r2SCAN predicts that an O atom (bonded to 1 In and 3 Zn at 1.96 to 2.23 Å) in In-Zn-O in the amorphous phase (In:Zn at. ratio 1:2) (quenched, defect-free, sample ID 5) (remark: such values missed their lab check; a learned potential made the glass) has a nuclear quadrupole coupling constant C_Q of ¹⁷O of 3.79 MHz and an EFG asymmetry parameter η of 0.18.